Calculated properties

At the r2SCAN+rVV10 level, polar orthorhombic (Pca21) ZrO2 with Ni on 9.38% of the cation sites and compensating vacancies on 4.69% of the O sites (stress-free, one quasi-random Zr29Ni3O61 cell) shows a Ni effective coordination number of 4.9, a mean interatomic distance from Ni to its bonded neighbors of 2.039 angstrom, a Zr effective coordination number of 6.5, a mean interatomic distance from Zr to its bonded neighbors of 2.136 angstrom, an O effective coordination number of 3.4 and a mean interatomic distance from O to its bonded neighbors of 2.130 angstrom.